{"compound": "NpLa3Rb4Se8", "space_group": "#166", "method": "r2SCAN+rVV10", "average QTAIM charge of Rb [e]": 0.79, "average QTAIM charge of La [e]": 1.85, "average QTAIM charge of Np [e]": 1.82, "average QTAIM charge of Se [e]": -1.32}
{"compound": "C9H13ClNO2P", "space_group": "P-1", "method": "r2SCAN+rVV10 shifted to the HSE06 gap", "589 nm refractive index for polarization 35° off the c-axis": 1.57, "refractive index at 589 nm in a direction 29° from the a axis": 1.75, "real part of the refractive index at 589 nm with the electric field 37° off the b axis": 1.79}
{"compound": "Ni2Mn3Y", "space_group": "#65", "method": "DFT (r2SCAN)", "volume-normalised absorption cross-section of a small spherical particle in water over 400–700 nm [μm²/μm³]": 16, "volume-normalised absorption cross-section of a small spherical particle in water over 700–1350 nm [μm²/μm³]": 5.1}
{"compound": "NaAgCdS2", "space_group": "P3m1", "method": "hybrid DFT (HSE06)", "theoretical smallest direct band-gap energy Eg,dir [eV]": 0.94, "theoretical band gap with SOC [eV]": 0.88}